B at the Mo(110)/TiN(001) coincidence interface (one solute per 0.84 nm² of interface, lattice-matched at 12:10 surface cells with a 26.2° twist, mismatch strain of -1.9% and -4.1% taken up by TiN) was studied in DFT (r2SCAN) (remark: not checked against measurements; an idealized interface, with no sites tried inside the TiN; the fracture surfaces are metastable), where its free-surface segregation energy (interstitial, bulk Mo reference, solute on the Mo fracture face, negative = binding) equals -2.95 eV.
Within DFT (r2SCAN), C at the Σ11 symmetric tilt grain boundary of bcc Mo with boundary plane (332) and tilt axis [1-10] (1 solute atom per 0.93 nm²) (remark: not checked against measurements) is found to have a solute energy at the most stable free-surface site on either side of the fracture, relative to interstitial solution in bulk Mo (negative = segregates) of -1.46 eV.
boron segregated at the Mo(110)∥N-terminated wz-AlN(000-1) coincidence interface (one solute per 0.84 nm² of interface, lattice-matched at 6:5 surface cells with a 19.5° twist, mismatch strain of 1.4% and -0.6% taken up by AlN) was studied in DFT (r2SCAN) (remark: not checked against measurements; an idealized interface, with no sites tried inside the AlN; includes a transfer of charge that parted faces wouldn't have), where its ΔEFS of an interstitial solute, bulk Mo site to AlN fracture surface (negative if bound) equals -5.64 eV.
N at the coincidence interface of Mo(110) with N-terminated WC-type TaN(0001) (one solute per 1.05 nm² of interface, lattice-matched at 15:14 surface cells with a 0.4° twist, mismatch strain of 1.4% and -0.7% taken up by TaN) was studied in DFT (r2SCAN) (remark: not checked against measurements; an idealized interface, with no sites tried inside the TaN; the fracture surfaces are metastable), where its ΔEFS of an interstitial solute, bulk Mo site to TaN fracture surface (negative if bound) equals 0.37 eV.
Within DFT (r2SCAN), C solute atom at a CSL interface of Mo(110) and Ru(0001) (1 solute per 1.05 nm², 15:16 surface unit cell match, twist angle 24.7°, Ru strain 3% and 0.9%) (remark: not checked against measurements; an idealized interface, with no sites tried inside the Ru) is found to have a free-surface segregation energy from an interstitial site in bulk Mo (negative if bound) (solute on the Ru fracture surface) of -1.63 eV.
Within DFT (r2SCAN), B at the Mo(110)/Si-terminated 3C-SiC(111) coincidence interface (one solute per 0.84 nm² of interface, lattice-matched at 6:5 surface cells with a 19.5° twist, mismatch strain of 2.3% and 0.2% taken up by SiC) (remark: not checked against measurements; an idealized interface, with no sites tried inside the SiC; includes a transfer of charge that parted faces wouldn't have) is found to have a ΔEFS of an interstitial solute, bulk Mo site to SiC fracture surface (negative if bound) of -2.35 eV.
Within DFT (r2SCAN), N at the Mo(110)/β-Si3N4(0001) coincidence interface (one solute per 1.05 nm² of interface, lattice-matched at 15:2 surface cells with a 19.5° twist, mismatch strain of 3.6% and 1.5% taken up by Si3N4) (remark: not checked against measurements; an idealized interface, with no sites tried inside the Si3N4; the fracture surfaces are metastable; includes a transfer of charge that parted faces wouldn't have) is found to have a ΔEFS of an interstitial solute, bulk Mo site to Si3N4 fracture surface (negative if bound) of 0.53 eV.